At the SevenNet-l3i5 (machine-learned potential) level, monoclinic Ge₄S₃Se₅ (C2, monoclinic) (biaxial ε∥ = +1%, (001) plane) shows an energy relative to the unstrained cell of 0.701 meV/atom and a mean in-plane stress, positive in tension of 0.398 GPa.
According to Tersoff (force field), Ge3Si13 (Pm) (-1.5% biaxial strain in the (001) plane) has an energy relative to the unstrained cell of 6.114 meV/atom and a mean in-plane stress, positive in tension of -3.250 GPa.
According to rVV10, trigonal GeScSb₃S₇ (P3m1, trigonal) (under uniaxial strain of -1% in the [0001] direction) has an energy relative to the unstrained cell of 0.365 meV/atom and a uniaxial stress, positive in tension of -0.466 GPa.
According to EAM (force field), rhombohedral AgNi (R3̄m, rhombohedral) (biaxial ε∥ = +3%, (112̄0) plane) has an energy relative to the unstrained cell of 15.51 meV/atom and a mean in-plane stress, positive in tension of 5.657 GPa.
At the r2SCAN level, monoclinic BaBiO3 (C2/m) (+0.5% uniaxial strain along [010]) shows an energy relative to the unstrained cell of 0.186 meV/atom and a uniaxial stress, positive in tension of 0.732 GPa.
According to PET-MAD-S 1.6 (machine-learned potential), tetragonal calcium titanate (I4/mcm, tetragonal) (under uniaxial strain of +1.5% in the [100] direction) has an energy relative to the unstrained cell of 1.936 meV/atom and a uniaxial stress, positive in tension of 3.655 GPa.
At the GFN1-xTB (tight binding) level, monoclinic Ga₃InO₆ (Cm, monoclinic) (biaxial ε∥ = +1%, (010) plane) shows an energy relative to the unstrained cell of 1.650 meV/atom and a mean in-plane stress, positive in tension of 2.195 GPa.
At the EAM (force field) level, hexagonal FeCu (P6̄m2, hexagonal) (biaxial ε∥ = -1%, (101̄0) plane) shows an energy relative to the unstrained cell of 1.345 meV/atom and a mean in-plane stress, positive in tension of -1.875 GPa.
At the LDA level, trigonal Zn₂HgMgO₄ (P3m1, trigonal) ([0001]–[11̄00] shear strain: +6.75%) shows an energy relative to the unstrained cell of 1.808 meV/atom and a shear stress of 1.409 GPa.
At the rigid-ion Morse (force field) level, tetragonal Zr₂SrBaO₆ (P4/mmm, tetragonal) (biaxial ε∥ = -4.5%, (001) plane) shows an energy relative to the unstrained cell of 97.23 meV/atom and a mean in-plane stress, positive in tension of -26.80 GPa.
According to EAM (force field), TiCo2Al2 (I4/mmm) (+2% biaxial strain in the (001) plane, other dimensions held) has an energy relative to the unstrained cell of 7.244 meV/atom and a mean in-plane stress, positive in tension of 3.770 GPa.
At the MEAM (force field) level, orthorhombic Ni₆Co₃FeMn₂ (Pmm2, orthorhombic) (under biaxial strain of +1.6% in the (001) plane, other dimensions fixed) shows an energy relative to the unstrained cell of 7.112 meV/atom and a mean in-plane stress, positive in tension of 6.075 GPa.
At the AM05 level, tetragonal Pb₅STe₄ (I4/mmm, tetragonal) (biaxial ε∥ = +2%, (001) plane) shows an energy relative to the unstrained cell of 9.473 meV/atom and a mean in-plane stress, positive in tension of 2.172 GPa.
At the SevenNet-l3i5 (machine-learned potential) level, Cu2As2O7 (C2) (-2% biaxial strain in the (100) plane) (remark: not the ground state) shows an energy relative to the unstrained cell of 3.746 meV/atom and a mean in-plane stress, positive in tension of -2.308 GPa.
At the EAM (force field) level, orthorhombic MoW₂Ta₂ (Fmm2, orthorhombic) (under uniaxial strain of -2.4% in the [001] direction) shows an energy relative to the unstrained cell of 8.697 meV/atom and a uniaxial stress, positive in tension of -6.911 GPa.
According to PBEsol, monoclinic HZO (HfZrO₄) (Pc, monoclinic) (under uniaxial strain of +2.25% in the [001] direction) has an energy relative to the unstrained cell of 3.446 meV/atom and a uniaxial stress, positive in tension of 4.788 GPa.
According to PET-OMAD-S (machine-learned potential), trigonal SnSi₄C₅ (P3m1, trigonal) ([11̄00]–[112̄0] shear strain: +2.25%) has an energy relative to the unstrained cell of 2.714 meV/atom and a shear stress of 3.378 GPa.
At the PBEsol level, triclinic Ga₃AlLi₄O₈ (P1, triclinic) (biaxial ε∥ = -1.2%, (001) plane) shows an energy relative to the unstrained cell of 1.750 meV/atom and a mean in-plane stress, positive in tension of -1.915 GPa.
According to PBEsol, monoclinic InScYN₃ (C2/m, monoclinic) ([010]–[001] shear strain: +2.25%) has an energy relative to the unstrained cell of 2.541 meV/atom and a shear stress of 2.847 GPa.
At the PBEsol level, w-aluminum nitride (under uniaxial strain of +0.5% in the [11̄00] direction) shows an energy relative to the unstrained cell of 0.241 meV/atom and a uniaxial stress, positive in tension of 1.583 GPa.
According to PBE, wurtzite ZnO (P63mc) (-2% uniaxial strain along [11-20]) has an energy relative to the unstrained cell of 1.887 meV/atom and a uniaxial stress, positive in tension of -2.350 GPa.
At the PBEsol level, trigonal Al₂InBP₄ (P3m1, trigonal) (under uniaxial strain of +0.75% in the [0001] direction) shows an energy relative to the unstrained cell of 0.637 meV/atom and a uniaxial stress, positive in tension of 1.440 GPa.
According to PET-MAD-S 1.6 (machine-learned potential), α-titanium aluminum carbide 312 (uniaxial ε_[112̄0] = +3%, ε⊥ = 0) has an energy relative to the unstrained cell of 11.21 meV/atom and a uniaxial stress, positive in tension of 9.271 GPa.
According to PET-MAD-S 1.6 (machine-learned potential), tetragonal Zr₂TiHfO₈ (P4̄2m, tetragonal) (under uniaxial strain of +1.5% in the [001] direction) has an energy relative to the unstrained cell of 1.912 meV/atom and a uniaxial stress, positive in tension of 3.648 GPa.